1. SiH3I (space group P21/c): r2SCAN+D4 calculated E_g (direct) 4.70 eV